- AmOCl in No. 129, neutral O vacancy, supercell of 24 atoms: PBEsol average displacement of first-nearest-neighbor atoms away from the defect site 0.132 Å, greatest distance moved by any host atom 0.158 Å
- Zn4Hg2S5Se in No. 156, neutral Hg vacancy (site 2 of 2), supercell of 36 atoms: r2SCAN average displacement of first-nearest-neighbor atoms away from the defect site -0.217 Å, greatest distance moved by any host atom 0.273 Å
- CoNi3Cu4 in Cmm2, neutral Cu-on-Co antisite, 32-atom cell: r2SCAN average displacement of first-nearest-neighbor atoms away from the defect site 0.002 Å, greatest distance moved by any host atom 0.048 Å
- GaCd2AgS2Se2 in No. 6, neutral Cd vacancy (site 2 of 2), supercell of 32 atoms: r2SCAN average displacement of first-nearest-neighbor atoms away from the defect site -0.177 Å, greatest distance moved by any host atom 0.504 Å